{"formula": "Co5 cluster adsorbed on clean NiAl(110)", "case": "lowest-energy flat-lying configuration", "xc": "r²SCAN+rVV10", "minimum Co–Co distance within the cluster [Å]": 2.42, "d_min(Ni_surf) [Å]": 2.28, "Bader net charge on the supported cluster (positive = electron-deficient) [e]": -1.17, "Σm_Hirshfeld over the cluster atoms (spin only) [μB]": 10.0, "cluster/support interaction energy with the isolated cluster kept at its adsorbed geometry (positive for attraction) [eV]": 10.20}
{"formula": "Co_n cluster (n = 6) adsorbed on a 1T-phase HfS2 monolayer", "case": "most stable three-dimensional or standing geometry", "xc": "r²SCAN+rVV10", "minimum Co–Co distance within the cluster [Å]": 2.38, "d_min(S_surf) [Å]": 2.09, "Bader net charge on the supported cluster (positive = electron-deficient) [e]": 1.43, "Σm_Hirshfeld over the cluster atoms (spin only) [μB]": 8.8, "cluster/support interaction energy with the isolated cluster kept at its adsorbed geometry (positive for attraction) [eV]": 8.54}
{"formula": "a 3-atom Co cluster on bare MgO(100)", "case": "lowest flat-lying form", "xc": "r²SCAN+rVV10", "remark": "the flat form isn't level", "minimum Co–Co distance within the cluster [Å]": 2.16, "d_min(O_surf) [Å]": 1.89, "Bader net charge on the supported cluster (positive = electron-deficient) [e]": -0.23, "Σm_Hirshfeld over the cluster atoms (spin only) [μB]": 6.7, "cluster/support interaction energy with the isolated cluster kept at its adsorbed geometry (positive for attraction) [eV]": 2.61}
{"formula": "6-atom cobalt nucleus on clean TiN(111) (Ti-terminated)", "case": "lowest-energy flat-lying configuration", "xc": "DFT-PBEsol", "remark": "the slab's magnetism may be an artefact", "minimum Co–Co distance within the cluster [Å]": 2.38, "d_min(Ti_surf) [Å]": 2.32, "Bader net charge on the supported cluster (positive = electron-deficient) [e]": -3.56, "Σm_Hirshfeld over the cluster atoms (spin only) [μB]": 5.5, "cluster/support interaction energy with the isolated cluster kept at its adsorbed geometry (positive for attraction) [eV]": 17.59}
{"formula": "a 2-atom Co cluster on Si(110), with one H on each top Si atom", "case": "lowest form found, including any reaction with the surface", "xc": "r²SCAN+rVV10", "remark": "it reacts with the surface, and a lower structure may well be missing", "minimum Co–Co distance within the cluster [Å]": 2.64, "d_min(H_surf) [Å]": 1.58, "Σm_Hirshfeld over the cluster atoms (spin only) [μB]": 1.8, "cluster/support interaction energy with the isolated cluster kept at its adsorbed geometry (positive for attraction) [eV]": 5.08}
{"formula": "Co_3/ML-WSe2 (ML = monolayer)", "case": "most stable three-dimensional or standing geometry", "xc": "r²SCAN+rVV10", "minimum Co–Co distance within the cluster [Å]": 2.21, "d_min(Se_surf) [Å]": 2.25, "Bader net charge on the supported cluster (positive = electron-deficient) [e]": 0.46, "Σm_Hirshfeld over the cluster atoms (spin only) [μB]": 5.1, "cluster/support interaction energy with the isolated cluster kept at its adsorbed geometry (positive for attraction) [eV]": 2.54}
{"formula": "a 3-atom Co cluster on bare TiC(100)", "case": "lowest heaped or upright form", "xc": "r²SCAN+rVV10", "remark": "its magnetic state differs between methods", "minimum Co–Co distance within the cluster [Å]": 2.33, "d_min(C_surf) [Å]": 1.95, "Bader net charge on the supported cluster (positive = electron-deficient) [e]": 0.50, "Σm_Hirshfeld over the cluster atoms (spin only) [μB]": 6.0, "cluster/support interaction energy with the isolated cluster kept at its adsorbed geometry (positive for attraction) [eV]": 5.00}
{"formula": "graphene-supported Co_3 cluster", "case": "most stable three-dimensional or standing geometry", "xc": "r²SCAN+rVV10", "minimum Co–Co distance within the cluster [Å]": 2.26, "d_min(C_surf) [Å]": 2.20, "Bader net charge on the supported cluster (positive = electron-deficient) [e]": 0.78, "Σm_Hirshfeld over the cluster atoms (spin only) [μB]": 5.6, "cluster/support interaction energy with the isolated cluster kept at its adsorbed geometry (positive for attraction) [eV]": 1.80}
{"formula": "Co3 cluster adsorbed on clean GaAs(110)", "case": "lowest-energy motif found, surface reactions not excluded", "xc": "r²SCAN+rVV10", "remark": "an atom lies within the surface; it reacts with the surface, and a lower structure may well be missing; its magnetic state differs between methods", "minimum Co–Co distance within the cluster [Å]": 2.37, "d_min(Ga_surf) [Å]": 2.35, "Bader net charge on the supported cluster (positive = electron-deficient) [e]": 0.64, "Σm_Hirshfeld over the cluster atoms (spin only) [μB]": 5.0, "cluster/support interaction energy with the isolated cluster kept at its adsorbed geometry (positive for attraction) [eV]": 7.10}
{"formula": "cluster of 2 Co atoms on Ru(0001)", "case": "lowest-energy flat-lying configuration", "xc": "r²SCAN+rVV10", "minimum Co–Co distance within the cluster [Å]": 2.56, "d_min(Ru_surf) [Å]": 2.42, "Bader net charge on the supported cluster (positive = electron-deficient) [e]": 0.35, "Σm_Hirshfeld over the cluster atoms (spin only) [μB]": 4.4, "cluster/support interaction energy with the isolated cluster kept at its adsorbed geometry (positive for attraction) [eV]": 6.57}
{"formula": "cluster of 6 Co atoms on Mo(110)", "case": "most stable three-dimensional or standing geometry", "xc": "r²SCAN+rVV10", "minimum Co–Co distance within the cluster [Å]": 2.29, "d_min(Mo_surf) [Å]": 2.40, "Bader net charge on the supported cluster (positive = electron-deficient) [e]": -0.96, "Σm_Hirshfeld over the cluster atoms (spin only) [μB]": 11.2, "cluster/support interaction energy with the isolated cluster kept at its adsorbed geometry (positive for attraction) [eV]": 14.45}
{"formula": "a 4-atom Co cluster on Cu(111)", "case": "lowest heaped or upright form", "xc": "r²SCAN+rVV10", "minimum Co–Co distance within the cluster [Å]": 2.30, "d_min(Cu_surf) [Å]": 2.42, "Bader net charge on the supported cluster (positive = electron-deficient) [e]": 0.47, "Σm_Hirshfeld over the cluster atoms (spin only) [μB]": 8.6, "cluster/support interaction energy with the isolated cluster kept at its adsorbed geometry (positive for attraction) [eV]": 6.73}
{"formula": "cluster of 2 Co atoms on Ta(110)", "case": "lowest-energy flat-lying configuration", "xc": "r²SCAN+rVV10", "remark": "its magnetic state differs between methods", "minimum Co–Co distance within the cluster [Å]": 2.60, "d_min(Ta_surf) [Å]": 2.46, "Bader net charge on the supported cluster (positive = electron-deficient) [e]": -0.97, "Σm_Hirshfeld over the cluster atoms (spin only) [μB]": 3.4, "cluster/support interaction energy with the isolated cluster kept at its adsorbed geometry (positive for attraction) [eV]": 7.65}
{"formula": "a 5-atom Co cluster on bare WC(0001), ending in W", "case": "lowest flat-lying form", "xc": "r²SCAN+rVV10", "minimum Co–Co distance within the cluster [Å]": 2.49, "d_min(W_surf) [Å]": 2.41, "Bader net charge on the supported cluster (positive = electron-deficient) [e]": -1.07, "Σm_Hirshfeld over the cluster atoms (spin only) [μB]": 8.9, "cluster/support interaction energy with the isolated cluster kept at its adsorbed geometry (positive for attraction) [eV]": 14.06}
{"formula": "3-atom Co cluster on chlorinated monoclinic HfO2(-111), with 2.3 terminal Cl and 6.9 bridging Cl per nm²", "case": "lowest-energy motif found, surface reactions not excluded", "xc": "r²SCAN+rVV10", "remark": "it reacts with the surface, and a lower structure may well be missing", "minimum Co–Co distance within the cluster [Å]": 2.31, "d_min(O_surf) [Å]": 2.09, "Bader net charge on the supported cluster (positive = electron-deficient) [e]": 0.96, "Σm_Hirshfeld over the cluster atoms (spin only) [μB]": 5.2, "cluster/support interaction energy with the isolated cluster kept at its adsorbed geometry (positive for attraction) [eV]": 5.14}
{"formula": "a 5-atom Co cluster on Ir(111)", "case": "lowest flat-lying form", "xc": "r²SCAN+rVV10", "minimum Co–Co distance within the cluster [Å]": 2.50, "d_min(Ir_surf) [Å]": 2.45, "Bader net charge on the supported cluster (positive = electron-deficient) [e]": 1.47, "Σm_Hirshfeld over the cluster atoms (spin only) [μB]": 11.1, "cluster/support interaction energy with the isolated cluster kept at its adsorbed geometry (positive for attraction) [eV]": 12.87}